DFT results

According to DFT (LDA), hexagonal FePdS$_2$ [P-6m2] (at 8 gigapascals) has a mean density of states in a window of roughly ±0.2 eV centred on E$_F$ of 0.808 states/eV per atom. According to DFT (PBEsol), LaLuAu2O6 [#155] has a mean atomic volume of 13 Å³ per atom. At the BLYP level, hexagonal NbCu$_2$ [P6/mmm] shows a min. optical phonon freq. at Γ (imag. as negative) of 73.76 1/cm. According to OFR2, hexagonal zirconium monotelluride [P6$_3$/mmc] (lattice parameters set to TiTe values) has a mean density of states in a window of roughly ±0.2 eV centred on E$_F$ of 0.444 states/eV per atom and a mean Fermi speed of 3.328 10⁵ m/s. According to DFT (LDA), a sheet of CuCl2 (+2.4% uniaxial strain in its plane, at right angles to a shortest lattice vector) has a mean density of states in a window of roughly ±0.2 eV centred on E$_F$ of 1.020 states/eV per atom and a largest local magnetic moment (spin contribution) of 0.000 μ_B. According to DFT (PBEsol), rhombohedral BaPbSn$_2$O$_6$ [R32] has a mean atomic volume of 14 Å³ per atom. At the r2SCAN+D3(BJ)-ATM level, monoclinic C$_2$H$_6$Cd [P2$_1$/c] (at 2 gigapascals) (remark: doubtful) shows a m$_e$* of 0.70 m_0. In the lab, unstrained Ag3AsO4 (P-43n) shows a density of 6.657 g/cm³. According to DFT (r2SCAN), rhombohedral silver arsenate [R3c] (ε_[11-20] = -1%, uniaxial) has a unit-cell parameter c of 10.69 Å, a ρ$_{calc}$ of 6.631 g/cc, an avg. NN distance r$_{NN}$ of 1.919 Å, a shortest As–neighbor distance in the first coordination shell of 1.697 Å, a maximum first-shell bond length around arsenic of 1.716 Å and a mean lateral strain ε$_{lat}$ of 0.422 %. According to hybrid DFT (HSE06), orthorhombic TiNiCu$_4$Al$_2$ [Pmmm] has a mean atomic volume of 13 Å³ per atom. According to LDA (VWN), monoclinic PdSnS$_4$ [P2/m] has a calculated bandgap of 0.0 eV. According to DFT (r2SCAN), tetragonal Ba$_2$ZrTiO$_6$ [P4/mmm] has a mean atomic volume of 14 Å³ per atom. According to rev-vdW-DF2, orthorhombic beryllium chloride [Ibam] (lattice parameters set to BeBr$_2$ values) has a hole effective mass (harmonic mean over directions) of 3.459 m_0. According to MN15, Ti2SnPtS8 [P3m1] (-2.4% biaxial strain in the (0001) plane, other dimensions held) has a calculated bandgap of 2.4 eV. According to DFT (r2SCAN), monoclinic MgSn$_2$HgSe$_4$ [P2/m] (remark: doubtful: it includes the strain energy of another functional's geometry) has a ΔH$_f$ of -0.6 eV atom⁻¹. According to DFT (r2SCAN), Li4UO5 [I4/m] (+2.25% biaxial strain in the (001) plane) has a min. optical phonon freq. at Γ (imag. as negative) of 126.3 1/cm, an average ε$_∞$ of 3.921, a direction-averaged n(0) of 1.980 and a signed birefringence (n$_ε$ − n$_ω$) of 0.065. At the DFT (r2SCAN) level, orthorhombic Mn$_3$Co$_4$Ge [Cmmm] shows a magnetization M of 1.7 μ_B/atom. According to hybrid DFT (HSE06), rhombohedral Y$_6$WO$_{12}$ [R-3] (under uniaxial strain of +2% in the [0001] direction, other dimensions fixed) has a calculated E$_g$^dir of 4.753 eV, a strain-induced change in total energy of 4.018 meV per atom and a stress along the uniaxial loading direction (positive for tension) of 4.947 GPa. At the HSE03 level, ZrSe [P63/mmc] shows a mean density of states in a window of roughly ±0.2 eV centred on E$_F$ of 0.245 states/eV per atom and a mean Fermi speed of 5.246 10⁵ m/s. According to DFT (PBEsol), orthorhombic CdHgZn$_2$Te$_4$ [Aem2] (62% unlike-species pairs, Cm ordering) has a m$_e$* of 0.04 m_0. At the MS0 level, rhombohedral SrZrPI [R3m] shows a mean Fermi speed of 1.612 10⁵ m/s. At the AM05 level, tetragonal ordered Cs$_{0.5}$Rb$_{0.5}$H [P4/mmm] (remark: without LO-TO splitting) shows a highest optical phonon frequency at Γ of 693 1/cm. According to vdW-DF2, Ca2CdZnSe4 [I-42m] has a mean atomic volume of 33 Å³ per atom. According to DFT (r2SCAN), Ca2MnZnO2SeS [P3m1] has a magnetization M of 0.6 μ_B/atom. At the DFT (r2SCAN) level, tetragonal Hf$_3$FeRh$_2$ [P4/mmm] (+2.4% (001) biaxial strain, out-of-plane dimension fixed) (remark: doubtful) shows a magnetization M of 0.2 μ_B/atom.